MgZnO2 (Pmc2₁) with 3.12% Sn on the Mg site, 6.6×10²⁰ Sn atoms/cm³, ordered alloy, neutral dopants in a periodic supercell, undoped r2SCAN lattice parameters, without SOC by LAK on r²SCAN geometries (remark: not checked against measurements) -> theoretical mean energy of the lowest impurity band in the gap (above the valence band edge) 0.11 eV, theoretical bottom of the lowest impurity band in the gap (above the valence band edge) 0.08 eV, theoretical top of the lowest impurity band in the gap (above the valence band edge) 0.15 eV, filling of the lowest impurity band in the gap 100 %, share on Sn of the lowest impurity band in the gap 0.0 %, share on Sn's neighbors of the lowest impurity band in the gap 19 %
β-Ga2O3 (C2/m) with substitutional Se_O at a concentration of 3.2×10²¹ cm⁻³ (5.56% of O sites), neutral dopants in periodic images, 3 Ga neighbours, 1 tetrahedral, cell of undoped host at r2SCAN, no SOC by HSE06 on r²SCAN geometries (remark: not checked against measurements; the valence band edge is ill-defined) -> theoretical mean energy of the lowest impurity band in the gap (above the valence band edge) 0.33 eV, theoretical bottom of the lowest impurity band in the gap (above the valence band edge) 0.03 eV, theoretical top of the lowest impurity band in the gap (above the valence band edge) 0.76 eV, filling of the lowest impurity band in the gap 100 %, share on Se of the lowest impurity band in the gap 34 %, share on Se's neighbors of the lowest impurity band in the gap 14 %